CGe (P63/mmc)
functional: DFT-LDA
atomic volume: 16 Å3/atom

Ba2O6TiZr (P4/mmm), +2.4% uniaxial strain along [110]
functional: rigid-ion Morse (force field)
atomic volume: 14 Å3/atom